Calculated properties

- Al0.875Ga0.125As0.625Sb0.375/Al0.25Ga0.75As0.4375Sb0.5625 on InP(001): HSE06 with spin–orbit coupling conduction band discontinuity ΔE_c (positive if higher in the second layer) -0.056 eV, valence band discontinuity ΔE_v (positive if higher in the first layer) -0.415 eV, calculated band gap of the first layer 1.511 eV, calculated band gap of the second layer 1.040 eV
- GaAs/Al0.25Ga0.75As0.875Sb0.125 on GaAs(001): HSE06 with spin–orbit coupling conduction band discontinuity ΔE_c (positive if higher in the second layer) 0.207 eV, valence band discontinuity ΔE_v (positive if higher in the first layer) -0.087 eV, calculated band gap of the first layer 1.304 eV, calculated band gap of the second layer 1.424 eV
- Cd0.9375Mg0.0625Te/CdSe0.1875Te0.8125 heterojunction (substrate: CdTe(001)): HSE06 with spin–orbit coupling conduction band discontinuity ΔE_c (positive if higher in the second layer) -0.241 eV, valence band discontinuity ΔE_v (positive if higher in the first layer) 0.010 eV, calculated band gap of the first layer 1.359 eV, calculated band gap of the second layer 1.128 eV
- Ca0.5Pb0.5Hf0.25Ti0.75O3/BiGa0.75Sc0.25O3 heterojunction (substrate: BaTiO3(001)): a dielectric-dependent hybrid with spin–orbit coupling (remark: this method failed a lab check: barrier for electrons) conduction band discontinuity ΔE_c (positive if higher in the second layer) 0.397 eV
- PbHfO3/Sr0.5Pb0.5SnO3 heterojunction (substrate: PbHfO3(001)): a dielectric-dependent hybrid with spin–orbit coupling (remark: this method failed a lab check: barrier for electrons) conduction band discontinuity ΔE_c (positive if higher in the second layer) -0.688 eV
- InP/In0.875Al0.125As0.1875P0.8125 heterojunction (substrate: InP(001)): HSE06 with spin–orbit coupling conduction band discontinuity ΔE_c (positive if higher in the second layer) 0.076 eV, valence band discontinuity ΔE_v (positive if higher in the first layer) -0.053 eV, calculated band gap of the first layer 1.384 eV, calculated band gap of the second layer 1.407 eV
- Ba0.5Ca0.5ZrO3/YScO3 heterojunction (substrate: SrSnO3(001)): a dielectric-dependent hybrid with spin–orbit coupling (remark: this method failed a lab check: barrier for electrons) conduction band discontinuity ΔE_c (positive if higher in the second layer) 1.530 eV
- Zn0.3125Cd0.6875S0.625Te0.375/GaSb heterojunction (substrate: GaSb(110)): HSE06 with spin–orbit coupling (remark: this method failed a lab check: barrier for electrons) conduction band discontinuity ΔE_c (positive if higher in the second layer) 0.489 eV
- Al0.1875Ga0.8125N/In0.3125Al0.6875N heterojunction (substrate: GaN(10−10)): HSE06 with spin–orbit coupling conduction band discontinuity ΔE_c (positive if higher in the second layer) -0.364 eV, calculated band gap of the first layer 3.503 eV
- MgS/Cd0.1875Mg0.8125S heterojunction (substrate: GaAs(001)): HSE06 with spin–orbit coupling conduction band discontinuity ΔE_c (positive if higher in the second layer) -0.401 eV, valence band discontinuity ΔE_v (positive if higher in the first layer) -0.244 eV, calculated band gap of the first layer 4.534 eV, calculated band gap of the second layer 3.889 eV
- InAs0.5625P0.4375/AlAs0.375Sb0.625 heterojunction (substrate: InAs0.5625P0.4375(001)): HSE06 with spin–orbit coupling conduction band discontinuity ΔE_c (positive if higher in the second layer) 0.943 eV, valence band discontinuity ΔE_v (positive if higher in the first layer) -0.221 eV, calculated band gap of the first layer 0.741 eV, calculated band gap of the second layer 1.463 eV
- Zn0.9375Mg0.0625Te/Zn0.0625Cd0.9375Se heterojunction (substrate: ZnSe0.1875Te0.8125(001)): HSE06 with spin–orbit coupling conduction band discontinuity ΔE_c (positive if higher in the second layer) -1.401 eV, valence band discontinuity ΔE_v (positive if higher in the first layer) 0.788 eV, calculated band gap of the first layer 2.006 eV, calculated band gap of the second layer 1.393 eV